Simulation summary

scalar-relativistic PBE0 gives the He–Ba pair (neutral atoms, isolated) (lowest electronic state found, head-on collision, vs. center-of-mass energy) (remark: not checked against measurements) a distance of closest approach at 1 eV of 2.067 Å, a distance of closest approach at 3 eV of 1.716 Å, a distance of closest approach at 10 eV of 1.354 Å, a distance of closest approach at 30 eV of 1.022 Å, a distance of closest approach at 100 eV of 0.718 Å and a distance of closest approach at 300 eV of 0.4878 Å.